Within PBEsol on HSE06 geometries, interstitial F next to interstitial H in monoclinic ZrO2 (P21/c) (charge -1, spin 1/2, about C1 symmetry, nucleus: Zr with 7 O at 2.08 to 2.27 Å, 3.24 Å from the atom with the most spin) (remark: hardly checked against measurements for such a metal; this charge is never the stable one; much of the isotropic part may be the PAW potential's error; the isotropic part is numerically unsure by about 3 MHz; the orbital term is left out, and may be large; the isotropic part lacks core polarization) is found to have an isotropic ⁹¹Zr HFCC of 20.3 MHz.